First-principles data

compound	symmetry	case	experiment	functional	remark	result
CeAl3	-	(111)-oriented slab, about 10 Å thick, with Y for the outermost Ce	-	PBEsol	-	⟨dNN⟩ 2.910 Å; height difference Δz between the highest and lowest atoms 7.356 Å; nearest-neighbour distance from a substitution site to the rest of the slab 3.014 Å
TiW2	P-3m1	(11-20) surface, 11.1 Å film	-	PBEsol	-	E_vac − EF 4.71 eV
Te8Se	C2	(100) face, 7.4 Å film	-	HSE06@PBE	-	calculated electronic band gap 1.21 eV
BaAsBr	Cc	(010) surface, 9.8 Å film	-	TPSS	doubtful: it includes the strain energy of another functional's geometry	surface energy γ -0.24 J/m2
NiAuSn2	P-3m1	(11-20) face, 10.4 Å film	-	PBE	-	⟨dNN⟩ 2.624 Å; slab thickness between the outermost nuclei 8.422 Å; minimum nearest-neighbour distance 2.563 Å
Co2AgCu	P4mm	(110) face, 3.8 Å film	-	PBE	-	⟨dNN⟩ 2.429 Å; slab thickness between the outermost nuclei 2.149 Å; minimum nearest-neighbour distance 2.245 Å
rock-salt AgBr	Fm-3m	(001) face, 8.8 Å film	-	r2SCAN	doubtful: it includes the strain energy of another functional's geometry	surface energy γ 0.22 J/m2
Ge5Si	P63mc	neutral Ge vacancy (site 2 of 5), 36-atom cell, Ge-rich	-	MACE-MPA-0 (machine-learned potential)	-	defect formation energy 2.09 eV
hexagonal CdTe	-	(10-10) face, 15.9 Å film	CdTe (zinc blende, F-43m): electron affinity 4.3 eV	PBE	-	CBM depth below vacuum 4.02 eV
YAl4N5	C2/m	(100) face, 17.4 Å film	-	r2SCAN	-	E_vac − E_VBM 5.47 eV
BiSbSeTe2	C2/m	-	-	PET-OMAD-S (machine-learned potential)	doubtful: it includes the strain energy of another functional's geometry	formation energy -0.24 eV/atom
ordered AlP0.5As0.5	P-4m2	S on the As site, 1 in 8	-	PBE+D3(BJ)	-	calculated widest band gap in the vicinity of the Fermi level 1.105 eV; calculated E_gap (HOMO-LUMO) 0.000 eV
GeBi2Te4	R-3m	freestanding sheet, 1 layer	-	r2SCAN+rVV10	-	E_vac − E_VBM 5.35 eV
Ga2Al2NP3	C2	O on the N site, 1 in 4	-	PBE	-	lattice parameter a 11.62 Å; b-axis length 5.282 Å; unit-cell edge length c 5.284 Å; mean dopant–neighbour distance over the 4 closest atoms 2.118 Å; change in cell volume per atom 1.154 %
PbSnSeTe	R3m	(11-20) face, 4.5 Å film	-	PBEsol	-	calculated minimum vertical band gap 1.230 eV
HgZnSiSe4	I-4	neutral vacant Hg site, 35-atom cell, from the pure elements	-	PBEsol	doubtful: it includes the strain energy of another functional's geometry	defect formation energy 2.44 eV